Computed values

compound & space group & method & result & measured \\
\hline
ScNiRbF6 & Imma, No. 74 & hybrid DFT (HSE06) & calculated E_g (direct) 6.11 eV & - \\
BaAu5Ga2 & Pnma & DFT (r2SCAN) & volume per atom 20.7 Å³ per atom & - \\
TiMnO3-II & - & r²SCAN+U & mean Bader charge on manganese atoms 1.55 e; mean Bader charge on titanium atoms 2.36 e; mean Bader charge on oxygen atoms -1.30 e & - \\
VCu3O6 & Cmc21, No. 36 & DFT (r2SCAN) & band-gap shift per unit pressure -21.5 meV/GPa; calculated bandgap volume deformation potential α_V 1.04 eV; calculated volume deformation potential of the minimum direct band gap 0.62 eV; fractional change in magnetic moment per fractional change in volume 0.10; bulk modulus 48.5 GPa & - \\
NiPbBaF6 & P3, No. 143 & r²SCAN+U & conduction-band effective mass parallel to the ab plane 7.5 m_e; electron effective mass along c 3.9 m_e & - \\
Rh2TiHfSb2 & Pm, No. 6 & DFT (r2SCAN) & electron effective mass m* 0.85 m_e & - \\
LaNb2O6Cl & Pnma & DFT (r2SCAN) & stiffness coefficient c11 156 GPa; stiffness coefficient c12 57.3 GPa; stiffness coefficient c13 90.9 GPa; stiffness coefficient c22 282 GPa; stiffness coefficient c23 72.2 GPa; stiffness coefficient c33 158 GPa & - \\
BaHf4N6 & Cmcm & DFT (r2SCAN) & B_0 193 GPa & - \\
Mg3Hf2NbN6 & C2/m & DFT (r2SCAN) & imaginary part of the interband dielectric function at 0.5 eV 2.8; imaginary part of the interband dielectric function at 0.75 eV 0.62; imaginary part of the interband dielectric function at 1 eV 0.29; imaginary part of the interband dielectric function at 1.25 eV 1.5; imaginary part of the interband dielectric function at 1.5 eV 0.91; imaginary part of the interband dielectric function at 2 eV 0.44 & - \\
Tutton's salt K2Fe(SO4)2·6H2O & - & r²SCAN+U shifted to the HSE06 gap & refractive index extrapolated to infinite wavelength 1.52; clamped-ion dielectric permittivity ε(∞) 2.31; index of refraction at 589 nm 1.53; long-wavelength refractive-index anisotropy 0.014; birefringence value (Δn) at λ = 589 nm 0.014; Abbe number V_d 74 & refractive index = 1.476 (at 589 nm), size of the birefringence = 0.021 (monoclinic Tutton's salt, single crystal, at 589 nm) \\
Cu3ZrSi2 & C2/m, No. 12 & DFT (r2SCAN) & stiffness coefficient c46 8.3 GPa & - \\
AgTbBaS3 & C2/m, No. 12 & r²SCAN+rVV10 & stiffness coefficient c44 42.0 GPa; stiffness coefficient c55 23.8 GPa; stiffness coefficient c66 28.6 GPa; stiffness coefficient c15 3.4 GPa; stiffness coefficient c25 -1.9 GPa; stiffness coefficient c35 -2.8 GPa & - \\
V4TiMnO12 & C2, No. 5 & r²SCAN+U & conduction-band density-of-states effective mass 2.0 m_e; N_C (300 K) 7e+19 cm⁻³; energy separation to the next conduction band of the same spin 0.09 eV; energy separation to the opposite-spin conduction band minimum 0.44 eV; hole effective mass m_h* 6.0 m_e; m*_DOS,h 4.8 m_e & - \\
FeCo6 & I4/mmm & DFT (r2SCAN) & worst-axis ρ_0λ 8.14 ×10⁻¹⁶ Ω m²; spin polarization of the current 58 % & - \\
PtCo2Sc6 & Immm, No. 71 & DFT (r2SCAN) & stiffness coefficient c11 147 GPa; stiffness coefficient c12 54.8 GPa; stiffness coefficient c13 60.8 GPa; stiffness coefficient c22 123 GPa; stiffness coefficient c23 82.2 GPa; stiffness coefficient c33 128 GPa & - \\
Au2NiZnO6 & C2/c, No. 15 & r²SCAN+U & calculated electronic band gap 0.00 eV & - \\